crystal & case & method & remark & result \\
\hline
reactant complex of the gas-phase ligand exchange Al(CH3CH(CH3)O)(CH3)2 + SiH3N(CH3)2 → Al(CH3CH(CH3)O)(N(CH3)2)(CH3) + SiH3CH3 & singlet state & PW6B95-D3(BJ)//ωB97X-D3(BJ) & not checked against measurements & H_rel (298 K, separated reactants as zero) -106.5 kJ/mol \\
bare copper(111) & bis(cyclopentadienyl)dihydridomolybdenum adsorbed, supercell area of 0.88 nm² & optB88-vdW//r2SCAN+rVV10 & not checked against measurements & non-dissociative adsorption energy (negative if bound) -1.22 eV \\